Zr3Ta2C5 [C2/m], Ti_{Zr} (site 2 of 2), 1 in 9 by DFT (PBE) → energy of substitution 0.4 eV
Ge2Si3 [P-1], As_{Ge} (next to 2 Ge and 2 Si), 1 in 16 by DFT (PBE) → energy of substitution 0.5 eV
MgZnO2 [Amm2], Al_{Zn} (site 3 of 3), 1 in 6 by PET-OMat-S (machine-learned potential) → energy of substitution -1.6 eV
Li3Al2 [R-3m], Cd substituting for Al, under +1% of biaxial strain in the (0001) plane ({111} on the underlying cubic axes), 1 in 14 by SevenNet-0 (machine-learned potential) → energy of substitution 0.0 eV
Ga2TeSe [P-6m2], Sb substituting for Te, 1 in 8 by PET-OMat-S+D3(BJ) (machine-learned potential) → energy of substitution 1.1 eV
Sr2PdO3 [Immm], N_{O} (next to 1 Pd), 1 in 15 by DFT-LDA (remark: doubtful: it includes the strain energy of another functional's geometry) → energy of substitution 4.3 eV
Mg17La2 [P63/mmc], Zn substituting for Mg (12-fold site), 1 in 34 by PBE+D3(BJ) (remark: doubtful: it includes the strain energy of another functional's geometry) → energy of substitution -0.1 eV
Hf8Al3Ge [P422], Ga substituting for Al (site 2 of 3), 1 in 6 by DFT (PBEsol) → energy of substitution -0.5 eV
Ba2MgInGe2 [Pmm2], Cd_{Mg}, 1 in 4 by DFT (PBE) (remark: doubtful: it includes the strain energy of another functional's geometry) → energy of substitution -0.1 eV
ZrTiO4 [Pmc2_1], P_{O} (next to 1 Ti and 2 Zr), 1 in 16 by DFT (PBEsol) → energy of substitution 6.5 eV
PtInGa [F-43m], Al_{Ga}, 1 in 8 by PET-MAD-S 1.6 (machine-learned potential) → energy of substitution -0.4 eV
InBP2 [R3m], Se substituting for P (4-fold site), 1 in 14 by DFT (PBE) → energy of substitution 0.4 eV
ZrRuO4 [Cmmm], Nb_{Ru}, 1 in 4 by DFT (PBE) → energy of substitution -5.5 eV
Cd2SSe [P3m1], Al_{Cd} (site 3 of 6), 1 in 18 by MACE-MPA-0 (machine-learned potential) → energy of substitution -0.2 eV
TaNbO5 [Pm], Mo_{Nb}, 1 in 4 by optB88-vdW (remark: doubtful: it includes the strain energy of another functional's geometry) → energy of substitution 3.0 eV
Mg2SnSiN4 [C2], Bi_{Sn}, 1 in 4 by DFT (PBE) → energy of substitution 2.6 eV
Mg3GaAlO6 [R3m], Cl_{O} (site 4 of 6), 1 in 24 by SevenNet-l3i5 (machine-learned potential) → energy of substitution 6.4 eV
TiNbSiGe [Cm], Ta_{Ti}, 1 in 8 by DFT (PBEsol) (remark: doubtful: it includes the strain energy of another functional's geometry) → energy of substitution 0.8 eV
NbC [F-43m], Ga_{Nb}, 1 in 16 by DFT-LDA (remark: doubtful: it includes the strain energy of another functional's geometry) → energy of substitution 2.0 eV
Mg2Cd2STe3 [Pmm2], In_{Cd} (next to 4 Te), 1 in 8 by MACE-MPA-0 (machine-learned potential) → energy of substitution 0.5 eV
In2GaN3 [P3m1], Sn_{In} (site 4 of 4), 1 in 12 by r2SCAN meta-GGA (remark: doubtful: it includes the strain energy of another functional's geometry) → energy of substitution 0.5 eV
marcasite RuP2, Rh_{Ru}, 1 in 8 by SevenNet-0 (machine-learned potential) → energy of substitution -0.3 eV
wurtzite AlN, Sn_{Al}, 1 in 24 by SevenNet-l3i5 (machine-learned potential) → energy of substitution 4.2 eV
MgHgSeTe [R3m], P substituting for Se, 1 in 7 by DFT (PBEsol) → energy of substitution 1.8 eV